{"formula": "Co5FeZr6", "sg": "Cmmm, #65", "case": "(010)-oriented surface, 20.0 Å slab", "xc": "HSE06 hybrid DFT", "density of states within about 0.2 eV of the Fermi energy [states/eV per atom]": 0.437, "degree of spin polarisation around EF [%]": 16.49, "largest on-site spin moment [μB]": 2.236}
{"formula": "BaCu2In", "sg": "R-3m", "case": "(11-20) surface, 4.5 Å film", "xc": "r²SCAN+SOC", "density of states within about 0.2 eV of the Fermi energy [states/eV per atom]": 0.862}
{"formula": "Mo3Ta2", "sg": "R-3m, #166", "case": "(0001)-oriented surface, 4.6 Å slab", "xc": "AM05", "density of states within about 0.2 eV of the Fermi energy [states/eV per atom]": 1.252}
{"formula": "GaPtCoTi", "sg": "I-4m2, #119", "case": "(100)-oriented surface, 7.7 Å slab", "xc": "SCAN+rVV10", "density of states within about 0.2 eV of the Fermi energy [states/eV per atom]": 0.629}
{"formula": "Pd4PtRh", "case": "slab cut parallel to the (001) plane, thickness: approx. 13 Å, indexing: ordered cell, substitution: Ag for outermost Pd", "xc": "vdW-DF-C09", "density of states within about 0.2 eV of the Fermi energy [states/eV per atom]": 1.862, "degree of spin polarisation around EF [%]": -3.50, "largest on-site spin moment [μB]": 0.718}
{"formula": "Ru4Ni3", "sg": "C2/m", "case": "(001) surface, 7.6 Å film", "xc": "DFT-LDA", "density of states within about 0.2 eV of the Fermi energy [states/eV per atom]": 1.417}
{"formula": "GaZnPdRh", "sg": "F-43m, #216", "case": "(110)-oriented surface, 4.2 Å slab", "xc": "HSE06 hybrid DFT", "density of states within about 0.2 eV of the Fermi energy [states/eV per atom]": 0.320}
{"formula": "SnTi6Sb2", "sg": "P-62m, #189", "case": "(10-10)-oriented surface, 18.6 Å slab", "xc": "DFT-LDA", "density of states within about 0.2 eV of the Fermi energy [states/eV per atom]": 1.037}
{"formula": "Y2Mg", "sg": "P4/mmm, #123", "xc": "r2SCAN meta-GGA", "density of states within about 0.2 eV of the Fermi energy [states/eV per atom]": 1.276}
{"formula": "Al2GaAuLa", "sg": "Imm2, #44", "case": "(100)-oriented surface, 4.3 Å slab", "xc": "DFT (PBEsol)", "remark": "doubtful", "density of states within about 0.2 eV of the Fermi energy [states/eV per atom]": 0.589}
{"formula": "SnTiZr", "sg": "I4/mmm, #139", "case": "(100)-oriented surface, 7.9 Å slab", "xc": "DFT-LDA", "density of states within about 0.2 eV of the Fermi energy [states/eV per atom]": 1.357, "degree of spin polarisation around EF [%]": -2.55, "largest on-site spin moment [μB]": 1.091}
{"formula": "ScRuIn", "case": "(10-10) film, about 11 Å thick (on the ordered crystal's own axes), with Cd for the outermost In", "xc": "r2SCAN meta-GGA", "density of states within about 0.2 eV of the Fermi energy [states/eV per atom]": 0.693}
{"formula": "Ir2Si", "sg": "Pnma, #62", "case": "(100)-oriented surface, 7.9 Å slab", "xc": "HSE06 hybrid DFT", "density of states within about 0.2 eV of the Fermi energy [states/eV per atom]": 0.414}
{"formula": "PdNbHf", "case": "slab cut parallel to the (100) plane, thickness: approx. 8 Å, indexing: ordered cell, substitution: Pt for outermost Pd", "xc": "HSE06 hybrid DFT", "density of states within about 0.2 eV of the Fermi energy [states/eV per atom]": 0.565}
{"formula": "Ti3Zn2Ga", "sg": "P4/mmm", "case": "(110) surface, 7.9 Å film", "xc": "r²SCAN+SOC", "density of states within about 0.2 eV of the Fermi energy [states/eV per atom]": 1.145}
{"formula": "CuPd2Sc", "sg": "I4/mmm, #139", "case": "(100)-oriented surface, 8.0 Å slab", "xc": "DFT-LDA", "remark": "doubtful", "density of states within about 0.2 eV of the Fermi energy [states/eV per atom]": 0.506}
{"formula": "TaBSe", "sg": "R-3m, #166", "case": "2D form, 1 layer thick", "xc": "r2SCAN meta-GGA", "density of states within about 0.2 eV of the Fermi energy [states/eV per atom]": 0.181}
{"formula": "Fe3Al2B2", "sg": "Cmmm", "case": "(110) surface, 11.4 Å film", "xc": "HISS", "density of states within about 0.2 eV of the Fermi energy [states/eV per atom]": 0.206, "degree of spin polarisation around EF [%]": -14.46, "largest on-site spin moment [μB]": 2.752}
{"formula": "SnInY4C2", "sg": "P-6m2, #187", "xc": "DFT (PBEsol)", "density of states within about 0.2 eV of the Fermi energy [states/eV per atom]": 0.624, "polycrystalline shear modulus in the Voigt-Reuss-Hill approximation [GPa]": 42.53, "polycrystalline Young's modulus (Hill) [GPa]": 107.8, "elastic stiffness coefficient c11 [GPa]": 139.4, "elastic stiffness coefficient c12 [GPa]": 52.99, "elastic stiffness coefficient c13 [GPa]": 40.74}
{"formula": "AuPt5V4", "sg": "P4/mmm, #123", "case": "(110)-oriented surface, 7.6 Å slab", "xc": "DFT (PBEsol)", "density of states within about 0.2 eV of the Fermi energy [states/eV per atom]": 1.235}
{"formula": "Nb2ScSi2", "sg": "P4/mbm, #127", "case": "(100)-oriented surface, 6.9 Å slab", "xc": "HISS", "density of states within about 0.2 eV of the Fermi energy [states/eV per atom]": 0.582}
{"formula": "VB", "sg": "Pnma", "xc": "DFT-LDA", "density of states within about 0.2 eV of the Fermi energy [states/eV per atom]": 0.284}
{"formula": "Al2Ni2Co", "case": "slab cut parallel to the (001) plane, thickness: approx. 7 Å, indexing: ordered cell, substitution: Pt for outermost Ni", "xc": "r2SCAN meta-GGA", "density of states within about 0.2 eV of the Fermi energy [states/eV per atom]": 0.346}
{"formula": "CrThS3", "sg": "Pnma, #62", "case": "(001)-oriented surface, 11.7 Å slab", "xc": "r2SCAN meta-GGA", "remark": "not the ground state", "density of states within about 0.2 eV of the Fermi energy [states/eV per atom]": 0.147, "degree of spin polarisation around EF [%]": 99.67, "largest on-site spin moment [μB]": 3.455}